Simulation summary

* Ni₃Pt₄Zn (I4/mmm): r2SCAN meta-GGA shear modulus of elasticity 87 GPa, tensile modulus 230 GPa
* ordered Hf₀.₇₅Zr₀.₂₅O₂ (P1): r2SCAN meta-GGA net magnetic moment μ 0.00 μB per atom
* Bi₁₄Mo₅O₃₆ (C2): r2SCAN meta-GGA volume 15.2 A^3/atom
* Al₂SiTe (I4̄2d): r2SCAN meta-GGA minimum site-exchange energy of two unlike atoms 0.77 eV
* MgSn₃Sr₃ (C2/m): r2SCAN meta-GGA shear modulus of elasticity 26 GPa, tensile modulus 64 GPa
* H₆OsSr₂ (Fm3̄m): r2SCAN meta-GGA incompressibility 54 GPa
* Al₆O₁₂Sr₄Te sodalite: an estimate of Ce³⁺'s light (r2SCAN+U ΔSCF and a learned potential's force constants, scaled to measurement) estimated Ce³⁺ 5d→4f emission energy 3.58 eV
* CoSnY (Pnma), (101) facet: r2SCAN meta-GGA specific surface energy 1.05 J m-2
* Al₂₀Gd₁₁InO₄₈ (F222), (011) facet: r2SCAN meta-GGA specific surface energy 1.66 J m-2
* ScSn₂ (I4₁/amd), (001) facet: r2SCAN meta-GGA specific surface energy 0.80 J m-2
* AlIr₃Y₃ (Cmcm), (041) facet: r2SCAN meta-GGA specific surface energy 1.47 J m-2
* wurtzite MgTe (P63mc), (10-10) surface: the study of adsorption in HSE06+D4 (starting from r2SCAN+rVV10's structures) HSE06-D4 adsorption energy of CO -0.50 eV